Calculated properties

With GGA-PBE, we obtain for Sc6Al3InN10 [Amm2] (remark: doubtful: the cell and its end members may not have kept one structure) a mixing energy relative to Sc3In2N5 and Sc3Al2N5 in the I4/mmm structure of 13.17 meV/atom.